Simulation summary

formula  system  functional  remark  binding energy per atom relative to isolated adatoms (positive = bound) [eV]  dissociation energy for loss of one atom as an isolated adatom [eV]  energy per metal atom referenced to the bulk phase of the metal [eV]  Eb = (E_slab + n E_atom − E_cluster/slab)/n [eV]
Nb ad-cluster of 2 atoms on Ta(110)  lowest-energy structure found, unreacted with the surface  RPBE  the same calculation in r2SCAN+rVV10 missed its lab check  0.35  0.69  0.59  5.79